{"compound": "MgO", "system": "substitutional vanadium impurity at the magnesium site, charge +1, spin 1, about D4h symmetry, nucleus: O with 1 V at 2.02 Å and 5 Mg at 2.13 to 2.21 Å, 2.02 Å from the atom with the most spin, mean of 4 alike", "method": "DD-PBE0 on HSE06 geometries", "remark": "the sign means little, as η is near 1", "e²qQ/h for ¹⁷O [MHz]": -1.28}
{"compound": "anatase (TiO2)", "system": "point defect Bi_Ti, charge 0, spin 1/2, about D2d symmetry, nucleus: O with 2 Ti at 1.89 to 1.96 Å and 1 Bi at 2.11 Å, 2.11 Å from the atom with the most spin, mean of 4 alike", "method": "r²SCAN on HSE06 geometries", "remark": "this charge is never the stable one", "e²qQ/h for ¹⁷O [MHz]": -3.40, "Voronoi spin population of the atom [electrons]": 0.077}
{"compound": "ordered Hf0.5Zr0.5O2", "space_group": "No. 7", "system": "Vac_O-Sr_Hf pair, polar orthorhombic phase, Hf and Zr in alternate (001) planes, charge +1, spin 1/2, on the O site with 2 Hf and 1 Zr at a mean 2.11 Å, about C1 symmetry, nucleus: O with 2 Hf at 2.11 to 2.18 Å, 1 O at 2.20 Å and 1 Zr at 2.21 Å, 2.2 Å from the atom with the most spin", "method": "r²SCAN on HSE06 geometries", "remark": "this charge is never the stable one", "e²qQ/h for ¹⁷O [MHz]": -6.97, "Voronoi spin population of the atom [electrons]": 0.466}
{"compound": "monoclinic HfO2", "space_group": "No. 14", "system": "N_i-Ta_Hf pair, charge +1, spin 1/2, about C1 symmetry, nucleus: O with 1 Ta at 2.00 Å and 2 Hf at 2.09 to 2.14 Å, 2.93 Å from the atom with the most spin", "method": "PBEsol on HSE06 geometries", "remark": "this charge is never the stable one; the sign means little, as η is near 1", "e²qQ/h for ¹⁷O [MHz]": -1.80}
{"compound": "hafnon (HfSiO4)", "system": "point defect Mn_Hf, charge -1, spin 2, about C2v symmetry, nucleus: O with 1 Si at 1.63 Å, 1 Mn at 2.10 Å and 1 Hf at 2.21 Å, 2.1 Å from the atom with the most spin, mean of 2 alike", "method": "r²SCAN on HSE06 geometries", "remark": "the sign means little, as η is near 1", "e²qQ/h for ¹⁷O [MHz]": 3.37}
{"compound": "α-quartz SiO2", "system": "Na_i-Ga_Si pair, charge +1, spin 1/2, about C1 symmetry, nucleus: O with 1 Si at 1.70 Å and 1 Ga at 1.97 Å, with the most spin", "method": "r²SCAN on HSE06 geometries", "remark": "HSE06, which gave the structure, may spread the hole too far", "e²qQ/h for ¹⁷O [MHz]": -10.5, "Voronoi spin population of the atom [electrons]": 0.702}
{"compound": "β-Ga2O3", "system": "point defect Nb_Ga, charge +1, spin 1/2, on the Ga site with 6 O at a mean 2.00 Å, about Cs symmetry, nucleus: O with 2 Ga at 1.85 to 1.97 Å and 1 Nb at 2.00 Å, 2.0 Å from the atom with the most spin, mean of 2 alike", "method": "r²SCAN on HSE06 geometries", "e²qQ/h for ¹⁷O [MHz]": -3.00, "Voronoi spin population of the atom [electrons]": 0.042}
{"compound": "α-Al2O3", "system": "point defect Hg_Al, charge +1, spin 1, about C3 symmetry, nucleus: O with 4 Al at 1.86 to 1.98 Å, 4.74 Å from the atom with the most spin, mean of 3 alike", "method": "r²SCAN on HSE06 geometries", "e²qQ/h for ¹⁷O [MHz]": 2.03, "Voronoi spin population of the atom [electrons]": 0.029}